{"compound": "amorphous InGaZnO4 of low density (4.75 g/cm³)", "system": "In atom (bonded to 5 O; 3.56 Å from the defect) at an O vacancy (charge 0; the missing O was bonded to 2 In and 1 Zn; nearest metals In at 1.8 Å, Zn at 2.2 Å, In at 2.5 Å, Ga at 3.3 Å and In at 3.6 Å)", "method": "LAK on r²SCAN geometries", "remark": "such values missed their lab check, which had only other elements; a learned potential made the glass; includes a lasting rearrangement of the glass", "indium-115 quadrupolar coupling C_Q [MHz]": 343}
{"compound": "In-Ga-Zn oxide (amorphous, 2:1:1 metal atomic ratio)", "system": "In atom (with a share of the trapped electrons; neighbours O at 2.10, 2.11, 2.13 and 2.54 Å; nearest metal In at 2.98 Å; 1.7 Å from the defect) at an O vacancy (charge 0; the missing O was bonded to 4 In; nearest metals In at 1.7 Å, In at 1.9 Å, In at 2.4 Å, In at 2.7 Å and In at 3.6 Å)", "method": "DFT (r2SCAN)", "remark": "such values missed their lab check, which had only other elements; a learned potential made the glass", "indium-115 quadrupolar coupling C_Q [MHz]": -167, "η (EFG)": 0.76}
{"compound": "In-Ga-Zn oxide (amorphous, 4:2:3 metal atomic ratio)", "system": "In atom (bonded to 5 O; 3.27 Å from the defect) at an O vacancy holding one H (charge +1; as H on metal; the missing O was bonded to 1 In, 1 Ga and 1 Zn; nearest metals Ga at 2.0 Å, Zn at 2.0 Å, In at 2.2 Å, In at 3.2 Å and In at 3.3 Å)", "method": "DFT (r2SCAN)", "remark": "such values missed their lab check, which had only other elements; a learned potential made the glass; includes a lasting rearrangement of the glass", "indium-115 quadrupolar coupling C_Q [MHz]": -208, "η (EFG)": 0.87}
{"compound": "amorphous In2O3", "system": "In atom (bonded to 5 O at 2.08 to 2.31 Å), defect-free, quenched sample 3", "method": "HSE06 on r²SCAN geometries", "remark": "such values missed their lab check, which had only other elements; a learned potential made the glass", "indium-115 quadrupolar coupling C_Q [MHz]": -239}
{"compound": "In-Ga-Zn oxide (amorphous, 10:1:1 metal atomic ratio)", "system": "In atom (neighbours O at 2.08, 2.10, 2.13, 2.14 and 2.42 Å; nearest metal In at 3.16 Å; 3.72 Å from the defect) at interstitial H (charge +1; as a hydroxyl; nearest metals In at 2.6 Å, In at 2.6 Å, In at 3.0 Å, In at 3.1 Å and In at 3.2 Å)", "method": "HSE06 on r²SCAN geometries", "remark": "such values missed their lab check, which had only other elements; a learned potential made the glass; includes a lasting rearrangement of the glass", "indium-115 quadrupolar coupling C_Q [MHz]": -268, "η (EFG)": 0.69}